{"compound": "tetragonal Al2Ag5", "space_group": "I4/mmm", "method": "GGA-PBEsol", "formation energy [eV/atom]": -0.1}
{"compound": "monoclinic ordered Sr0.5Ca0.5Mn4As2", "space_group": "P2/m", "method": "MACE-MPA-0 (machine-learned potential)", "formation energy [eV/atom]": -0.4}
{"compound": "rhombohedral GaCdSbS", "space_group": "R3m", "method": "GGA-PBEsol", "formation energy [eV/atom]": -0.4}
{"compound": "tetragonal Al2RhFe", "space_group": "P4/mmm", "method": "GGA-PBEsol", "formation energy [eV/atom]": -0.7}
{"compound": "Rb3NaAu2As2", "space_group": "Pm", "method": "r²SCAN", "formation energy [eV/atom]": -0.6}
{"compound": "tetragonal NiCo4Fe4Mn", "space_group": "P4mm", "method": "SevenNet-l3i5 (machine-learned potential)", "formation energy [eV/atom]": -0.1}
{"compound": "orthorhombic ordered In0.5Al1.5SeTe2", "space_group": "Imm2", "method": "r²SCAN", "formation energy [eV/atom]": -0.2}
{"compound": "hexagonal Ti2WSe6", "space_group": "P-6m2", "method": "SevenNet-l3i5 (machine-learned potential)", "remark": "doubtful: it includes the strain energy of another functional's geometry", "formation energy [eV/atom]": -0.9}
{"compound": "orthorhombic NiCu4Ru", "space_group": "Amm2", "method": "GGA-PBEsol", "formation energy [eV/atom]": 0.1}
{"compound": "tetragonal Ag3Ir4", "space_group": "I4/mmm", "method": "r²SCAN", "formation energy [eV/atom]": 0.2}
{"compound": "rhombohedral AuLaTe2", "space_group": "R-3m", "method": "HSE", "remark": "doubtful: it includes the strain energy of another functional's geometry", "formation energy [eV/atom]": -0.9}
{"compound": "orthorhombic ordered CdSe0.25S0.75", "space_group": "Cmmm", "method": "GGA-PBEsol", "formation energy [eV/atom]": -0.5}
{"compound": "hexagonal ordered Hg0.5Zn0.5S0.5Se0.5", "space_group": "P63mc", "method": "r²SCAN", "formation energy [eV/atom]": -0.5}
{"compound": "TiRhAgAl", "space_group": "I-4m2", "method": "PET-OMat-S (machine-learned potential)", "formation energy [eV/atom]": -0.4}
{"compound": "tetragonal Zn3FePt4", "space_group": "I4/mmm", "method": "GGA-PBEsol", "formation energy [eV/atom]": -0.5}
{"compound": "orthorhombic RuTiP2O8", "space_group": "Amm2", "method": "r²SCAN", "formation energy [eV/atom]": -1.6}
{"compound": "Ti5CuNi2", "space_group": "P42/mmc", "method": "r²SCAN", "formation energy [eV/atom]": -0.1}
{"compound": "CsGaCl3", "space_group": "Pm-3m", "system": "started as Pm-3m", "method": "GGA-PBEsol", "formation energy [eV/atom]": -1.5}
{"compound": "tetragonal Y3Mg2", "space_group": "P4/mmm", "method": "revTPSS", "remark": "doubtful: it includes the strain energy of another functional's geometry", "formation energy [eV/atom]": -0.1}
{"compound": "orthorhombic Cr2Nb2HfN5", "space_group": "Imm2", "method": "r²SCAN", "remark": "doubtful: it includes the strain energy of another functional's geometry", "formation energy [eV/atom]": -1.1}
{"compound": "tetragonal Ta8Ge", "space_group": "I4/mmm", "method": "PET-OMat-S (machine-learned potential)", "formation energy [eV/atom]": -0.1}
{"compound": "tetragonal Ga6ScY", "space_group": "P4/mmm", "method": "rSCAN", "remark": "doubtful: it includes the strain energy of another functional's geometry", "formation energy [eV/atom]": -0.5}
{"compound": "rock-salt SnS", "space_group": "Fm-3m", "method": "GGA-PBEsol", "formation energy [eV/atom]": -0.6, "lab value": "SnS (Pnma): formation enthalpy -100 kJ/mol (298 K)"}
{"compound": "ScCoC2", "space_group": "P4/nmm", "method": "revTPSS", "remark": "doubtful: it includes the strain energy of another functional's geometry", "formation energy [eV/atom]": -0.4}
{"compound": "tetragonal TaCs2SBr5", "space_group": "I4mm", "method": "PET-OMAD-S (machine-learned potential)", "formation energy [eV/atom]": -1.5}
{"compound": "tetragonal Zn2LiSbSe4", "space_group": "I-42m", "method": "SCAN+rVV10", "formation energy [eV/atom]": -0.6}
{"compound": "tetragonal SnAuNi", "space_group": "I4/mmm", "method": "MACE-MPA-0 (machine-learned potential)", "formation energy [eV/atom]": -0.1}
{"compound": "rhombohedral Zn5Pb2S7", "space_group": "R3m", "method": "r²SCAN", "formation energy [eV/atom]": -0.8}
{"compound": "hexagonal PbAuY", "space_group": "P63/mmc", "method": "r²SCAN", "formation energy [eV/atom]": -0.6}
{"compound": "tetragonal In2AuAgTe4", "space_group": "I-42m", "method": "vdW-DF-cx", "remark": "doubtful: it includes the strain energy of another functional's geometry", "formation energy [eV/atom]": -0.1}
{"compound": "tetragonal InCuAg", "space_group": "I4/mmm", "method": "SCAN", "remark": "doubtful: it includes the strain energy of another functional's geometry", "formation energy [eV/atom]": 0.1}
{"compound": "Re3S4Se2", "space_group": "P3m1", "method": "HSE06+D3(BJ)", "remark": "doubtful: it includes the strain energy of another functional's geometry", "formation energy [eV/atom]": -0.3}